HSE06 gives C in place of As or P at the interface of In0.5Ga0.5P on GaAs(001) (1.56×10¹⁴ per cm²) a relative energy (As site in bulk-like GaAs vs. main interface site) of -0.02 eV, an energy on the As site in the third GaAs atomic layer relative to the main interface site of 0.00 eV, a relative energy when substituting for As in the first GaAs atomic layer (main interface site = 0) of 0.00 eV and a relative energy (P site in bulk-like In0.5Ga0.5P vs. main interface site) of 0.25 eV.

HSE06 gives Te in place of Si at the interface of C49-TiSi2(021) on Si(110) (1.19×10¹⁴ per cm²) (remark: the contact is strongly strained; an idealized interface; the same calculation in r2SCAN failed its lab check) a ΔE vs. main interface site (Si site, Si interior) of 2.67 eV, a solute energy relative to the main interface site (Si site, third atomic layer on the Si side) of 1.42 eV, a relative energy when substituting for Si in the first Si atomic layer (main interface site = 0) of 0.00 eV and a relative energy of a dopant substituting for Si in bulk C49-TiSi2 (main interface site = 0) of 2.02 eV.

HSE06 predicts that As substituting for Si at the IrSi(001)/Si(111) interface (1.3×10¹⁴ cm⁻²) (remark: the contact is strongly strained; an idealized interface; the same calculation in r2SCAN failed its lab check) has a ΔE vs. main interface site (Si site, Si interior) of 0.84 eV, a solute energy relative to the main interface site (Si site, third atomic layer on the Si side) of 0.44 eV, a relative energy when substituting for Si in the first Si atomic layer (main interface site = 0) of 0.00 eV and a relative energy (Si site in bulk-like IrSi vs. main interface site) of 0.89 eV.

r2SCAN predicts that Ga in place of Si at the interface of C49-TiSi2(021) on Si(110) (1.19×10¹⁴ per cm²) (remark: the contact is strongly strained; an idealized interface; this method failed its lab check) has a ΔE vs. main interface site (Si site, Si interior) of 0.98 eV, a ΔE vs. main interface site (Si site, atomic layer 5 of Si) of 0.85 eV, a solute energy relative to the main interface site (Si site, third atomic layer on the Si side) of 0.65 eV, a relative energy when substituting for Si in the first Si atomic layer (main interface site = 0) of 0.00 eV and a relative energy of a dopant substituting for Si in bulk C49-TiSi2 (main interface site = 0) of 0.24 eV.

HSE06 gives H interstitial at the interface between TiN(111) and 4H-SiC(0001) (3.05×10¹⁴ cm⁻²) (remark: the contact is strongly strained; an idealized interface; the same calculation in r2SCAN failed its lab check on Si and Ge) an interstitial impurity energy in bulk 4H-SiC relative to the main interface site of 2.03 eV, an E(interstitial at interface) − E(main interface site) of 0.00 eV and a ΔE (interstitial in TiN interior minus main interface site) of 1.04 eV.

r2SCAN predicts that Sn in place of Ga or In at the interface of In0.5Ga0.5P on GaAs(001) (1.56×10¹⁴ per cm²) has a relative energy (Ga site in bulk-like GaAs vs. main interface site) of 0.07 eV, an E(Ga site, 8th atomic layer of GaAs) − E(main interface site) of 0.06 eV, an impurity energy on the Ga sublattice in the fourth atomic plane of GaAs, referenced to the principal interfacial site of 0.02 eV, an energy for Ga-site substitution in the second GaAs atomic layer with respect to the main interfacial site of 0.00 eV, a relative energy when substituting for In in the first In0.5Ga0.5P atomic layer (main interface site = 0) of 0.09 eV and a relative energy when substituting for Ga in the first In0.5Ga0.5P atomic layer (main interface site = 0) of 0.08 eV.